compound & symmetry & system & method & remark & result \\
\hline
Co_3 cluster on the clean m-ZrO$_2$($\bar{1}$11) surface & - & most stable three-dimensional or standing geometry & r2SCAN+rVV10 & - & minimum Co-Co interatomic distance in the cluster 2.22 Å; minimum distance to surface O atoms 1.95 Å; overall charge state of the cluster from Bader charge analysis 0.44 e; net spin magnetisation of the cluster by Hirshfeld partitioning 5.4 Bohr magnetons; cluster–support adhesion energy, E$_{adh}$ (gas-phase cluster fixed in the adsorbed geometry as reference, positive for binding) 4.43 eV \\
α-Al2O3 & R-3c & Ca on Al's site next to Zr on Al's site, charge -1, spin 1/2, about C3 symmetry, nucleus: Al with 6 O at 1.84 to 2.01 Å, 3.53 Å from the atom with the most spin, mean of 3 alike & DD-PBE0 on HSE06 geometries & the isotropic part lacks core polarization & isotropic ²⁷Al HFCC 3.94 MHz; ²⁷Al anisotropic hyperfine constant b (A∥ = a + 2b) 0.60 MHz \\
surface reaction SiI$_3$N(CH$_3$)$_2$* → N(CH$_3$)$_2$* + SiI$_3$* on the Si termination of HfSi(210) indexed with b < c < a & - & - & r2SCAN+rVV10//rev-vdW-DF2 & the same calculation in rev-vdW-DF2 missed its lab check; an adsorbate has partly split; it probably has a faster way to split; only an estimate, as no saddle converged & transition-state energy relative to the adsorbed reactant 0.30 eV \\
silicon carbodiimide nitride & Aea2, no. 41 & Ni interstitial defect (Ni$_\text{i}$) & hybrid DFT (HSE06) & a lower state may be missing; the carriers may be the host's own; a charge may not be stable; this method missed its lab check & lowest stable defect charge state -3 e \\
Al$_2$O$_3$/GaN(0001) & - & N atom (bonded to 3 Ga at 1.84 to 1.87 Å; 2.0 Å from the defect's centre; 4.2 Å into the GaN from the interface at the Ga face (0001) of GaN) at a Ga vacancy (charge +2; spin moment 1 μB; 3.4 Å into the GaN from the interface at the Ga face (0001) of GaN) in a stack & hybrid DFT (HSE06) & one small model of the interface; the glass has partly ordered; includes a wider rearrangement of the stack; atoms move off their sites & ground-state IAO charge of N -0.91 e \\
amorphous mixed oxide of indium, gallium and zinc in the atomic proportions 1:1:4 & - & Zn atom (bonded to 4 O; 3.84 Å from the defect) at interstitial H (charge +1; as a hydroxyl; nearest metals Zn at 2.4 Å, Zn at 2.4 Å, Zn at 2.5 Å, Zn at 2.7 Å and In at 2.7 Å) & HSE06 on r2SCAN geometries & such values missed their lab check; a learned potential made the glass & QCC C_Q for Zn-67 -7.4 MHz \\
gaseous B(CF3)Cl2 & - & name: dichloro(trifluoromethyl)borane & binary-encounter-Bethe (BEB) theory on Hartree-Fock orbitals with an ωB97M-V threshold & this method missed its lab check & σ$_{max}$ (total electron-impact ionization) 10.9 Å² \\
m-hafnium oxide & - & Sn–Sc complex (Sn$_\text{Hf}$–Sc$_\text{Hf}$), charge -1, atom: Sn with 7 O at 2.03 to 2.41 Å, part of the defect & PBEsol ΔSCF on r2SCAN geometries & such values missed their lab check, which had only other elements & Sn 3d XPS chemical shift vs. Sn on the Hf site (q = 0) -0.19 eV \\
OH-terminated amorphous SiO$_2$ (4.1 OH nm⁻²) & - & band of the symmetric C-H stretch of CH3 bonded to C (one mode per cell) at the reacting site before the step O-H* + O-Ru(EtCp)* → (O)2Ru* + EtCpH (earlier: Ru(EtCp)(dmpd) binds at O-H and loses dmpd as Hdmpd; dmpd = 2,4-dimethylpentadienyl), lateral cell size 1.5 nm² & DFT (PBEsol) & one small patch, and a learned potential made the glass & mean bond length ⟨r⟩ of the stretching bonds 1.103 Å \\
surface reaction Rh(CH$_2$CHCH$_2$)$_3$_ads → Rh(CH$_2$CHCH$_2$)$_2$(CH$_2$CHCH)_ads + H_ads on Rh(111) with 5.1 × 10¹⁴ cm⁻² of preadsorbed O & - & simulation cell of 1.57 nm² in the surface plane & optB88-vdW//rev-vdW-DF2 & the same calculation in rev-vdW-DF2 missed its lab check on clean surfaces' barriers; it binds differently on the clean surface & change in apparent activation energy relative to the clean surface, both measured from the gas phase 0.08 eV \\
Ni$_2$Al$_3$ & P$\bar{3}$m1, no. 164 & Hf diffusing by the vacancy mechanism, substitutional on the Al site, paired with V_Al & PBEsol on r2SCAN geometries & not checked against measurements; an upper bound; activation energies built on it missed their lab check & migration barrier within the (001) plane 1.28 eV; E$_m$ (3D), upper bound 1.63 eV; highest transition-state energy among the impurity hops, referenced to the ground-state impurity–vacancy complex 0.62 eV \\
free-standing ($\bar{1}$11) slab of monoclinic (P21/c) ZrO$_2$ with 6 cation layers & - & bare, Y_Zr and H_i co-doping, 1 and 1 per 44 Å² cell, dopants in the subsurface cation layer & LDA on r2SCAN+rVV10 geometries & not checked against measurements & Y solution energy with bixbyite Y$_2$O$_3$ and H$_2$O as sources and monoclinic ZrO$_2$ as sink -0.244 eV per Y; doping-induced change in the vacuum level difference (dopant-side surface minus opposite surface) 0.08 eV \\
TS2 for aqueous cleavage of the Y-O bond of YF$_2$(H$_2$O)-OY(OH)$_2$(H$_2$O) (Y$_2$O$_3$ cluster model) by H$_2$O$_2$ with its O-O bond intact & - & 3 further explicit waters, etchant at 1 mol/L, a path on which the metal first binds the new group; at this point: H transfer & B3LYP-D4/C-PCM & - & Y–O(leaving group) distance 2.299 Å; modulus of the imaginary frequency ω$_i$ 577 1/cm \\
the fourth intermediate in the aqueous cleavage of the Si-N bond of Si(NH2)2F-N(SiH3)2 (a cluster model of silicon nitride) by HO2⁻ (keeping its O-O bond) & - & 3 further explicit waters, etchant at 1 mol/L, associative path; at this point: adduct & ωB97M-V/SMD//B3LYP-D4 & - & WBI of the Si–N bond to the leaving group 0.58; IAO partial charge of the central Si 1.75 e; net atomic charge of the leaving N from IAO population analysis -1.31 e \\
Si(110) with adsorbed H covering the rest of the surface & - & band of the bend of SiH bonded to three Si (4 modes per cell) at the reacting site after the step SiHCl3(g) → SiHCl2* + Cl* (at two bonded surface atoms (bare Ge and bare Ge)), lateral cell size 1.3 nm² & DFT (PBEsol) & not checked against measurements; the product may have lower forms; rough, from few k-points & IR band intensity per simulation cell (sum over both field directions parallel to the surface) 730 km/mol \\
non-crystalline Ga-Zn oxide of metal composition Ga:Zn = 1:2 & - & O atom (neighbours Ga at 1.84 Å (which has 4 O), Zn at 1.89 Å (4 O), Zn at 1.94 Å (4 O)), pristine, quenched model 5, 1 eV broadening, energies calibrated against the measured ZnO peak & LAK with a full core hole on r2SCAN geometries & such values missed their lab check; a learned potential made the glass & O K-edge onset energy (σ = 0.25 Mb) 532.16 eV; O K-edge XAS intensity-weighted average energy (IWAE, 528–548 eV) 538.44 eV; O K-edge XAS peak position (1st of 3 peaks) 534.4 eV; O K-edge NEXAFS peak energy (2nd peak out of 3) 536.2 eV; O K-edge photoabsorption peak location (no. 3 of 3) 542.6 eV \\